Benchmark for TmBe13 (Fm-3c)

Density. Calculations give 3.65 g/cm³ with r2SCAN. Measurements give 3.589 g/cm³ (X-ray density).